According to r2SCAN+rVV10, δ-GaSe (calculated at 600 K) has a size of cubic forces relative to harmonic forces in per cent for classical thermal motion of 25, a 4ph percentage of the scattering rate of heat-carrying modes of 16 and a tunnelling contribution as a percentage of thermal conductivity of 1.
At the r2SCAN level, MgGeF6 (R-3, No. 148) (calculated at 600 K) shows a single-grain lattice thermal conductivity κ_l (a axis, 100 nm grain) of 3.0 W m-1 K-1, a single-grain lattice thermal conductivity κ_l (b axis, 100 nm grain) of 3.0 W m-1 K-1 and a κ_L ∥ c (within one 100 nm grain) of 3.7 W m-1 K-1.
According to r2SCAN and r2SCAN+rVV10, Ba4OCl6 (P6_3mc, No. 186) has a largest electro-optic tensor element r_ij of 0.52 pm/V, a largest EO figure of merit n³r of 2.69 pm/V and a highest n³r normalized by the relative permittivity in the field direction of 0.34 pm/V.
At the r2SCAN+SOC level, conduction-band electrons in Zn2TaN3 (Cmc2_1, No. 36) shows a largest ratio of power factor to scattering time at 300 K with a thermopower of at least 100 μV/K in magnitude of 4.2 ×10¹⁰ W/(m K² s) and a largest ratio of power factor to scattering time at 600 K with a thermopower of at least 100 μV/K in magnitude of 17 ×10¹⁰ W/(m K² s).
At the PBEsol+SOC level, Li2CdSn (Fm-3m, No. 225) shows a plasma energy ħω_p of 6.5 eV, a root-mean-square Fermi velocity of 1.01 ×10⁶ m/s, a density of states at the Fermi level for both spins of 0.28 per eV per atom, a λ of 0.68, a transport electron-phonon coupling constant of 0.73 and an energy below which phonons contribute 50% of the transport coupling constant λ_tr of 6.6 meV.
At the r2SCAN+U level, CaLaFeTiO6 (Pc, No. 7) (calculated at 300 K) shows a size of cubic forces relative to harmonic forces in per cent for classical thermal motion of 14, a 4ph percentage of the scattering rate of heat-carrying modes of 6 and a tunnelling contribution as a percentage of thermal conductivity of 20.
According to r2SCAN, AgAlSeS (Cc, No. 9) (calculated at 300 K) has a κ_ph ∥ a of 0.89 W m-1 K-1, a κ_L along b of 0.76 W m-1 K-1 and a lattice thermal conductivity κ_l in the c direction of 0.95 W m-1 K-1.
According to r2SCAN+U, CoGa2TiO6 (R3) (remark: without LO-TO splitting) has a highest optical phonon frequency at Γ of 694 1/cm.
At the r2SCAN level, LaCo2B2 (I4/mmm, No. 139) shows a λ of 0.34, a partial λ of the lowest three phonon branches relative to λ_tot of 43 %, a critical temperature for superconductivity of 0.00 K, a T_c (anisotropic) of 0.19 K, an electronic heat capacity coefficient renormalised by electron-phonon coupling of 6.3 mJ/(K² mol of formula units) and a density of states at the Fermi level for both spins of 0.40 per eV per atom.
According to r2SCAN+rVV10, ZnMnTe2 (R3m, No. 160) (calculated at 300 K) has a frequency below which phonons contribute 50% of κ_L of 29 1/cm and a frequency below which phonons contribute 90% of κ_L of 66 1/cm.
According to HSE06+SOC, electrons in CdSnGeAsP (P1) has a Seebeck coefficient (1e+18 cm⁻³ doping, 300 K) of -83 μV/K, a Seebeck coefficient (1e+19 cm⁻³ doping, 300 K) of -168 μV/K, a Seebeck coefficient (1e+20 cm⁻³ doping, 300 K) of -80 μV/K and a Seebeck coefficient (1e+21 cm⁻³ doping, 300 K) of -28 μV/K.
At the r2SCAN level, D019 Fe3Sn (P63/mmc) (at 300 K) shows a size of cubic forces relative to harmonic forces in per cent for classical thermal motion of 18, a 4ph percentage of the scattering rate of heat-carrying modes of 6 and a tunnelling contribution as a percentage of thermal conductivity of 13.